Computed values

With PBEsol + Landauer transport, we obtain for an interlayer of oxygen (3.3 atoms/nm²) sandwiched between the Al-terminated and Al2-terminated (110) surfaces of θ-phase CuAl2 (bottom-to-top order, close-packed directions parallel) (remark: the same calculation in r2SCAN missed its lab check on sharp joins of pure metals; an idealized interface) an area-specific resistance of 0.454 fΩ m², a R̄ of 29.5 % and a Landauer conductance per unit area of 0.6507 ×10¹⁵ S/m².
Calculations on the reaction PhCOOH → C7H5O2* + H* (by O-H scission; PhCOOH = benzoic acid) on amorphous Al2O3 with 7.2 OH per nm² (1.11 nm² cell) with rev-vdW-DF2//r²SCAN+rVV10 (remark: r2SCAN+rVV10 missed its lab check on barriers; one patch of a glass that a learned potential made; other bonds change too; the slab has a lower form) yield an E_TS relative to the separated reactants of -1.18 eV.
With r²SCAN+rVV10, we obtain for the band of the antisymmetric N-H stretch of weakly hydrogen-bonded NH2 bonded to Si (one mode per cell) at the reacting site after the step N-H* + SiMe2(NMe2)2 → N-SiMe(NMe2)2* + CH4 on (0001)-oriented β-Si3N4 with 6.0 NH2 and 6.0 NH surface species per nm² (cell area 1.5 nm²) (remark: not checked against measurements; the product may have lower forms) an IR intensity per cell from the dynamic dipole normal to the surface of 19 km/mol.
With GGA-PBEsol, we obtain for random substitution of niobium by silicon in NbSi2 (P6222, hexagonal) (3.2 defects per 100 lattice sites, i.e. 10% of the Nb sublattice) (remark: many defects may have changed form on relaxing) a crystallographic density D_x of 5.46 g cm⁻³ and a volume dilatation referred to a perfect lattice of as many sites (uncertain by no less than 0.5 percentage points) of 0.3 %.
With HSE06 hybrid DFT, we obtain for polar orthorhombic (Pca21) HfO2 with Nb on 3.12% of the cation sites and N on 1.56% of the anion sites (stress-free, one quasi-random Hf31NbO63N cell, single domain, axis 1 the long one and 3 along the polarization as counted from fluorite) (remark: not checked against measurements) a stiffness coefficient C44 of 99 GPa, a stiffness coefficient C55 of 91 GPa and a stiffness coefficient C66 of 134 GPa.
With r²SCAN+rVV10, we obtain for HF on hydroxylated α-cristobalite SiO2(101) with 4.9 Q3 silanols per nm² (intact molecule, surface coverage 0.61 nm^-2) (remark: this method missed its lab check) an adsorption energy, negative when adsorption is favourable of -0.72 eV.
Calculations on the first transition state in the aqueous cleavage of the Si-H bond of SiH(SiH3)2-H (a cluster model of silicon) by HF2⁻ (6 further explicit waters, etchant at 1 mol/L, associative path; at this point: Si-F forms) with B3LYP-D4/C-PCM yield a Si(central)–H(leaving) bond length of 1.486 angstrom, an absolute value of the imaginary frequency of 95 1/cm, an incipient Si–F bond length of 2.211 angstrom and a forming bond–leaving group bond angle of 81 °.
Calculations on SiF3–OSi(OH)3 + H2O (aqueous Si–O cleavage, SiO2 cluster model) (associative pathway in pure water, 3 extra explicit H2O) with LC-ωPBE-D3(BJ)/SMD//B3LYP-D4 (remark: this method missed its lab check; in ωB97M-V/SMD it lies below a neighboring minimum, so is no barrier from that side) yield a Gibbs energy ΔG of transition state 2 (transfer of hydrogen) relative to the infinitely separated reactants at 25 °C of 2.0 kJ mol⁻¹.
With HSE06 (relaxed in HSE06) + transition-state theory with r²SCAN prefactors, we obtain for an O vacancy in amorphous InGaZnO4 of low density (5.53 g/cm³) (168-atom sample no. 5) (remark: a learned potential made the glass; not checked against measurements; corrected for the glass's own relaxation) a log10 defect diffusivity (cm²/s), 100 °C, E_F at conduction band minimum, trapping at q = 0 of -21.1, a log10 defect diffusivity (cm²/s), 200 °C, E_F at conduction band minimum, trapping at q = 0 of -17.0, a log10 defect diffusivity (cm²/s), 300 °C, E_F at conduction band minimum, trapping at q = 0 of -14.3 and a log10 defect diffusivity (cm²/s), 400 °C, E_F at conduction band minimum, trapping at q = 0 of -12.4.
With r²SCAN+rVV10, we obtain for a free-standing (-101) film of 5 cation layers cut from monoclinic (P21/c) HfO2 (bare) (remark: not checked against measurements; the k-mesh can miss a band edge) an ionisation energy I (mean of top and bottom faces) of 6.86 eV, an electron affinity E_vac − E_C (avg. of both sides) of 2.38 eV and a computed band-gap energy (counting any surface states) of 4.48 eV.
Calculations on a lattice Ge atom given an initial recoil energy in Ge (Fd-3m, cubic) (individual trajectory, 144-atom cell, T = 0 K, struck atom bound to 4 Ge atoms and given 32.6 eV of kinetic energy, directed about 3° from [110] and 37° from the direction of a bonding partner, Ge atom 4.0 Å forward along the recoil axis at a lateral offset of 0.2 Å) with RPBE on r²SCAN geometries (remark: not checked against measurements) yield a total formation energy of the relaxed residual defects of 4.61 eV.
With DFT-LDA, we obtain for a 5-layer stack of WS2 in AbA BcB AbA BaB CbC stacking (registry given bottom first, anions in caps) (remark: not checked against measurements; the LDA lacks long-range dispersion) a layer-layer binding energy per vdW interface of 12.24 meV/Å^2.
With PBE0-D3(BJ)//ωB97X-D3(BJ), we obtain for the gas-phase dissociative ionization e⁻ + BMe2(AsH3) → BMe(AsH3) + CH3⁺ + 2 e⁻ (remark: not checked against measurements; a ground state's spin is unsure; the neutral has a lower form) a thermodynamic threshold (T = 0 K) of 13.89 eV.
Calculations on the aqueous cleavage of the Si-O bond of SiF3-OSi(CH3)3 (a cluster model of a silylated oxide or low-k film) by acid hydrolysis with H3O⁺ (3 added explicit waters, c(etchant) = 1 mol/L, along the associative path) with ωB97M-V/C-PCM//B3LYP-D4 (remark: this method missed its lab check; a structure keeps a stray imaginary mode) yield a Gibbs free energy of the third intermediate (adduct) relative to the separated reactants at 25 °C of 66.0 kJ mol⁻¹.
Calculations on bis(cyclopentadienyl)dihydridomolybdenum adsorbed on a full inhibitor layer of aniline (bound by aniline → C6H6N* + ½ H2; 2.6 per nm²) on clean molybdenum (110) surface (1.54 nm² supercell) with rev-vdW-DF2//r²SCAN+rVV10 (remark: not checked against measurements) yield a molecular adsorption energy (negative if bound) of -0.68 eV.
Calculations on an O atom (neighbours Zn at 1.90 Å (which has 4 O), In at 2.12 Å (5 O), Zn at 2.17 Å (5 O), In at 2.18 Å (6 O)) in amorphous indium-zinc oxide (1:3 In:Zn) (non-defective cell, melt-quench realization 3, spectrum broadened by 1 eV, photon energies calibrated using the experimental ZnO peak) with r²SCAN with a full core hole (remark: not checked against measurements; a learned potential made the glass) yield an O K-edge σ_abs at peak 1 of 3 of 1.03 Mb, an O K-edge XAS peak cross-section (peak 2 of 3) of 0.76 Mb and a σ_peak (O K-edge XAS, peak 3 of 3) of 0.45 Mb.
With r²SCAN with semicore states, we obtain for an O atom (bonded to 2 In and 1 Zn at 1.89 to 2.07 Å) in amorphous In-Ga-Zn oxide (In:Ga:Zn = 4:2:3) (defect-free, quenched sample 3) (remark: such values missed their lab check; a learned potential made the glass) a ¹⁷O quadrupole coupling constant (C_Q) of 5.29 MHz.
Calculations on HfO2 (polar orthorhombic, No. 29) doped with Lu and Nb on 12.5% and 12.5% of the cation sites respectively (unstressed, one Hf24Lu4Nb4O64 special quasi-random structure, single-domain, long axis labelled 1, positive 3 along the polarization relative to the fluorite parent phase) with r2SCAN meta-GGA (remark: not checked against measurements) yield a piezoelectric modulus e33 of -1.39 C/m2, a piezoelectric modulus e31 of -2.32 C/m2, a piezoelectric modulus e32 of -1.68 C/m2, a piezoelectric modulus e15 of -0.38 C/m2 and a piezoelectric modulus e24 of 0.73 C/m2.
Calculations on the gas-phase reaction WO2Cl → WOCl + O with a collision-limit estimate on PBE0-D3(BJ) with Lindemann falloff (remark: not checked against measurements) yield a decadic logarithm of the maximum rate coefficient in s⁻¹ at 300 °C in 100 Pa of N2 of -45.9.
Calculations on the reaction HCl(g) → Cl(surface) + 1/2 H2(g) on Cl-adsorbed Si(100) (θ = 6.8 Cl/nm², clean starting surface: p(2×2), buckled dimers) (1.18 nm² surface cell) with RPBE//r²SCAN+rVV10 (remark: r2SCAN+rVV10 missed its lab check on metals) yield a mean energy change of the reaction on going from zero to this coverage of -1.45 eV.
Calculations on 1.5×10²¹ cm⁻³ Te-doped Si3Ge (P-4m2 host, Si-site dopant fraction 4.17%) (ordered alloy, periodic array of neutral dopants, site beside 2 Si and 2 Ge, at the undoped r2SCAN lattice, site symmetry mm2, no spin-orbit coupling) with r2SCAN meta-GGA (remark: the same calculation in HSE06 missed its lab check; another form is close in energy, and other methods may prefer it) yield a computed ΔE_g on doping (host-like band edges) of 0.070 eV.
With harmonic transition-state theory on RPBE//rev-vdW-DF2, we obtain for the reaction CCHCHCHCHC* + O* → CCHCHCCHC* + OH* on the Ru(10-11) surface a log10 of the forward rate constant in s⁻¹ at 200 °C, per site at unit coverages of -1.1, a log10 of the forward rate constant in s⁻¹ at 300 °C, per site at unit coverages of 1.5, a log10 of the forward rate constant in s⁻¹ at 400 °C, per site at unit coverages of 3.2 and a log10(k_rev/s⁻¹) at 300 °C, per site at unit coverages of 2.4.
With r²SCAN+rVV10, we obtain for single Mn atom on free-standing monolayer 1H-MoSe2 with a V_MoSe6 vacancy complex (one Mo and its six Se neighbours missing) (adatom at its adsorption site, supercell with 74 sheet atoms) an absolute HOMO level on the vacuum scale, atom side of -5.40 eV and an E_LUMO − E_vac (atom side) of -5.17 eV.
With HISS, we obtain for a Si vacancy with added 3 H near the interface of SiO2 on the polar faces of 4H-SiC (3.2 Å deep in 4H-SiC, interface 1, Si-face (0001) 4H-SiC/SiO2) (remark: one site in one model; the defect moves or rebonds away from this site; not checked against measurements) a total energy gain from adding 3 free H atoms, charge state +1 throughout of 10.09 eV, a total energy gain from adding 3 free H atoms, charge state 0 throughout of 13.13 eV, a binding energy (positive if bound) relative to 3 free H atoms (Fermi level at the VBM of 4H-SiC) of 9.09 eV and a binding energy (positive if bound) relative to 3 free H atoms (Fermi level at mid-gap of 4H-SiC) of 12.28 eV.